MoO₂Br₂ + SiHCl₃ → MoO₂(SiCl₃)Br + HBr (silylation, gas phase) was studied in transition-state theory with Eckart tunneling on PBE0-D3(BJ)//ωB97X-D3(BJ) (remark: not checked against measurements), where its base-10 logarithm of the limiting high-pressure rate constant k∞ in cm³ molecule⁻¹ s⁻¹ at 100 °C equals -36.3, its base-10 logarithm of the limiting high-pressure rate constant k∞ in cm³ molecule⁻¹ s⁻¹ at 200 °C equals -31.7, its base-10 logarithm of the limiting high-pressure rate constant k∞ in cm³ molecule⁻¹ s⁻¹ at 300 °C equals -28.6 and its base-10 logarithm of the limiting high-pressure rate constant k∞ in cm³ molecule⁻¹ s⁻¹ at 400 °C equals -26.5.
the gas-phase reaction Ru(cyclo[CHCHCHCHN])(EtCp) + Si(OH)(NH2)3 → Ru(cyclo[CHCHCHCHN])(OSi(NH2)3) + EtCpH (second reactant: a molecular model of a silanol on nitride; surface modeled: silicon nitride; EtCpH: 1-ethylcyclopentadiene) was studied in transition-state theory with Eckart tunneling on r2SCAN-D4//ωB97X-D3(BJ) (remark: not checked against measurements; another of the model's groups binds in the highest saddle, which may lie too low; part of the path wasn't followed, so the barrier may be higher), where its base-10 logarithm of the limiting high-pressure rate constant k∞ in cm³ molecule⁻¹ s⁻¹ at 100 °C equals -37.1, its base-10 logarithm of the limiting high-pressure rate constant k∞ in cm³ molecule⁻¹ s⁻¹ at 200 °C equals -32.9, its base-10 logarithm of the limiting high-pressure rate constant k∞ in cm³ molecule⁻¹ s⁻¹ at 300 °C equals -30.1 and its base-10 logarithm of the limiting high-pressure rate constant k∞ in cm³ molecule⁻¹ s⁻¹ at 400 °C equals -28.2.
the gas-phase reaction HfCp2Cl2 + HOSiH2OSiH2OH → Hf(OSiH2OSiH2OH)CpCl2 + CpH (path: direct proton transfer from the second OH; second reactant: a molecular model of a pair of neighbouring silanols; surface modeled: silica) was studied in transition-state theory with Eckart tunneling on ωB97M-V//ωB97X-D3(BJ) (remark: not checked against measurements; part of the path wasn't followed, so the barrier may be higher; a far lower saddle may exist), where its base-10 logarithm of the limiting high-pressure rate constant k∞ in cm³ molecule⁻¹ s⁻¹ at 100 °C equals -22.8, its base-10 logarithm of the limiting high-pressure rate constant k∞ in cm³ molecule⁻¹ s⁻¹ at 200 °C equals -21.7, its base-10 logarithm of the limiting high-pressure rate constant k∞ in cm³ molecule⁻¹ s⁻¹ at 300 °C equals -21.0 and its base-10 logarithm of the limiting high-pressure rate constant k∞ in cm³ molecule⁻¹ s⁻¹ at 400 °C equals -20.4.
the gas-phase protolysis ScCp3 + HCOOH → Sc(HCOO)Cp2 + CpH was studied in transition-state theory with Eckart tunneling on PW6B95-D3(BJ)//ωB97X-D3(BJ) (remark: the same calculation in ωB97M-V missed its lab check on rates; overstated, as the saddle lies below the reactants), where its base-10 logarithm of the limiting high-pressure rate constant k∞ in cm³ molecule⁻¹ s⁻¹ at 100 °C equals -9.5, its base-10 logarithm of the limiting high-pressure rate constant k∞ in cm³ molecule⁻¹ s⁻¹ at 200 °C equals -10.0, its base-10 logarithm of the limiting high-pressure rate constant k∞ in cm³ molecule⁻¹ s⁻¹ at 300 °C equals -10.7 and its base-10 logarithm of the limiting high-pressure rate constant k∞ in cm³ molecule⁻¹ s⁻¹ at 400 °C equals -11.1.
Within transition-state theory with Eckart tunneling on PW6B95-D3(BJ)//ωB97X-D3(BJ), the gas-phase reaction Hf(CH3O)(MeCp)2(CH3) + HOSiH2OSiH2OH → Hf(OSiH2OSiH2OH)(MeCp)2(CH3) + CH3OH (second reactant: a molecular model of a pair of neighbouring silanols; surface modeled: silica) (remark: not checked against measurements; a proton relay through the neighboring OH wasn't searched, and can be far lower; overstated, as the saddle lies below the reactants) is found to have a base-10 logarithm of the limiting high-pressure rate constant k∞ in cm³ molecule⁻¹ s⁻¹ at 100 °C of -15.3, a base-10 logarithm of the limiting high-pressure rate constant k∞ in cm³ molecule⁻¹ s⁻¹ at 200 °C of -15.9, a base-10 logarithm of the limiting high-pressure rate constant k∞ in cm³ molecule⁻¹ s⁻¹ at 300 °C of -16.3 and a base-10 logarithm of the limiting high-pressure rate constant k∞ in cm³ molecule⁻¹ s⁻¹ at 400 °C of -16.6.
Within transition-state theory with Eckart tunneling on r2SCAN-D4//ωB97X-D3(BJ), the gas-phase reaction SiCl3(CH2CH2CH3) + SiH(OSiH3)3 → Si(OSiH3)3(SiCl2(CH2CH2CH3)) + HCl (second reactant: a molecular model of a hydride; surface modeled: silica) (remark: not checked against measurements) is found to have a base-10 logarithm of the limiting high-pressure rate constant k∞ in cm³ molecule⁻¹ s⁻¹ at 100 °C of -46.6, a base-10 logarithm of the limiting high-pressure rate constant k∞ in cm³ molecule⁻¹ s⁻¹ at 200 °C of -40.1, a base-10 logarithm of the limiting high-pressure rate constant k∞ in cm³ molecule⁻¹ s⁻¹ at 300 °C of -35.9 and a base-10 logarithm of the limiting high-pressure rate constant k∞ in cm³ molecule⁻¹ s⁻¹ at 400 °C of -32.8.
the gas-phase ligand exchange RuCp2 + AlH3 → RuHCp + AlH2Cp was studied in transition-state theory with Eckart tunneling on ωB97M-V//ωB97X-D3(BJ) (remark: not checked against measurements; in ωB97M-V at 300 °C it's limited by the products' separation, so only an upper bound; one step's saddle wasn't found in DFT), where its base-10 logarithm of the limiting high-pressure rate constant k∞ in cm³ molecule⁻¹ s⁻¹ at 100 °C equals -44.2, its base-10 logarithm of the limiting high-pressure rate constant k∞ in cm³ molecule⁻¹ s⁻¹ at 200 °C equals -36.0, its base-10 logarithm of the limiting high-pressure rate constant k∞ in cm³ molecule⁻¹ s⁻¹ at 300 °C equals -30.7 and its base-10 logarithm of the limiting high-pressure rate constant k∞ in cm³ molecule⁻¹ s⁻¹ at 400 °C equals -26.9.
the homogeneous gas reaction in which CuCl oxidatively adds SiH₂Cl₂ to afford CuH(SiHCl₂)Cl was studied in transition-state theory with Eckart tunneling on PW6B95-D3(BJ)//ωB97X-D3(BJ) (remark: the same calculation in ωB97M-V missed its lab check on rates; part of the path wasn't followed, so the barrier may be higher; needs a change of spin, so may be far slower; may be far slower at low pressure; a path in another spin may be far faster), where its common logarithm of the limiting high-pressure second-order rate constant in cm³/(molecule·s) at 100 °C via the triplet pathway equals -47.6, its common logarithm of the limiting high-pressure second-order rate constant in cm³/(molecule·s) at 200 °C via the triplet pathway equals -40.3, its common logarithm of the limiting high-pressure second-order rate constant in cm³/(molecule·s) at 300 °C via the triplet pathway equals -35.6 and its common logarithm of the limiting high-pressure second-order rate constant in cm³/(molecule·s) at 400 °C via the triplet pathway equals -32.3.